Calculated properties

According to mBEEF, Al$_4$PtSi (space group P4/mmm, tetragonal) has a density of states N(E) averaged over approximately E$_F$ ± 0.2 eV of 0.258 states/eV per atom.
At the PET-OMat-S (machine-learned potential) level, GaIn$_4$P$_2$Sb$_3$ (space group R3m, rhombohedral) shows an atomic volume of 31.1 Å3/atom.
At the PBEsol level, ZnRbCsTe (space group F$\bar{4}$3m, cubic) shows a C44 of 10.74 GPa, an isotropic Poisson ratio (VRH) of 0.286, a longitudinal wave velocity of the polycrystalline aggregate of 2.326 km s⁻¹, a polycrystalline transverse sound velocity of 1.273 km s⁻¹ and a Θ$_D$ (elastic) of 123.8 K.
According to LDA, FeBi$_3$O (space group Pm$\bar{3}$m, cubic) (remark: not the ground state) has a density of states N(E) averaged over approximately E$_F$ ± 0.2 eV of 1.491 states/eV per atom and a highest spin magnetic moment among all atomic sites of 2.701 μ_B.
According to HSE06, Rb4AuHCl2 (space group P2/m) has a mean bond length between the Rb site and its 6 nearest neighbours of 3.345 angstrom.
According to RPA@r2SCAN, NiCoIr$_2$ (space group I$\bar{4}$m2, tetragonal) has a formation energy per atom of 0.04 eV/atom.
According to r2SCAN, epsilon-bismuth trioxide (space group Pccn, orthorhombic) (+3% (100) biaxial strain, out-of-plane dimension fixed) has an average nearest-neighbor distance of 2.115 angstrom, a minimum first-shell distance around Bi of 2.098 angstrom and a maximum distance from Bi to its first-shell neighbors of 2.677 angstrom.
At the r2SCAN level, InLuSe$_2$ (space group R3m, rhombohedral) ((0001) plane strained biaxially by +1%) (remark: without LO-TO splitting) shows a highest optical phonon frequency at Γ of 166 cm^-1.
At the SCAN+rVV10 level, LuCoC2 (space group Amm2) (+2.25% shear strain between [001] and [010]) shows a density of states N(E) averaged over approximately E$_F$ ± 0.2 eV of 0.347 states/eV per atom, a strain energy per atom of 2.591 meV/atom and a shear stress τ of 3.409 GPa.
At the HSE06 level, Rh3AsP (space group I212121) (+2.4% biaxial strain in the (100) plane) shows a computed bandgap energy of 0.00 eV.
At the r2SCAN-L level, CuLaSi (space group P$\bar{6}$m2, hexagonal) shows a density of states N(E) averaged over approximately E$_F$ ± 0.2 eV of 0.684 states/eV per atom and a mean magnitude of the group velocity on the Fermi surface of 2.353 10⁵ m/s.
At the r2SCAN+D3(BJ)-ATM level, GaVO4 (space group Cmcm) shows a static ε$_r$ of 10.3.
According to r2SCAN, SnPt$_5$ (space group C2/m, monoclinic) has an atomic volume of 16.0 Å3/atom.
At the HSE06 level, TiAg$_2$SeTe$_2$ (space group Cmc2$_1$, orthorhombic) (in the Ag$_2$SnSeTe$_2$ lattice) shows a computed bandgap energy of 1.02 eV.
According to GW (G0W0@HSE06), SnBi$_2$SrO$_6$ (space group R3, rhombohedral) (P = 4 GPa) has a computed direct gap E$_g$,dir of 4.431 eV.
At the r2SCAN+D3(BJ) level, Pt$_2$HfS$_3$Se$_3$ (space group Cm, monoclinic) shows an atomic volume of 21.5 Å3/atom.
At the MACE-MPA-0+D3(BJ) (machine-learned potential) level, CdI2-type vanadium diiodide shows an atomic volume of 32.4 Å3/atom.
According to PBEsol+DMFT, ZnMnGe (space group I4/mmm, tetragonal) has a computed bandgap energy of 0.00 eV.
According to GAM, SrO$_2$ (strontium peroxide) (space group Cmcm, orthorhombic) (-2% [100] uniaxial strain) has a computed bandgap energy of 2.43 eV.
At the r2SCAN level, PbNa$_2$I$_4$ (space group Cmmm, orthorhombic) ((001) plane strained biaxially by -1.2%) shows a computed direct gap E$_g$,dir of 3.385 eV.
At the LDA level, ZnCuSb (space group Cmcm, orthorhombic) shows an atomic volume of 18.3 Å3/atom.
At the SevenNet-l3i5+D3(BJ) (machine-learned potential) level, TiLi$_2$Cl$_6$ (space group R$\bar{3}$, rhombohedral) (in the Li$_2$HfCl$_6$ lattice) (remark: without LO-TO splitting) shows a highest optical phonon frequency at Γ of 362 cm^-1.
At the PBEsol level, ZrSnNa$_2$SeS$_3$ (space group Pm, monoclinic) shows a formation energy per atom of -1.18 eV/atom.
According to LDA, ZnPb$_2$S$_3$ (space group Cmcm, orthorhombic) (in the Pb$_2$CdS$_3$ lattice) (remark: doubtful: the gap is so narrow that the bands may be crossed or inverted) has a computed direct gap E$_g$,dir of 0.900 eV.